Calculated properties

Q: What does DFT-r2SCAN give for SrCr2O4 (Pmn21)?
A: The magnetic moment per atom is 0.0 Bohr magnetons per atom.

Q: What does DFT-PBE give for Ca2 Hf1 O6 Ru1 (P4/mmm, No. 123) (remark: doubtful)?
A: The magnetic moment per atom is 0.2 Bohr magnetons per atom.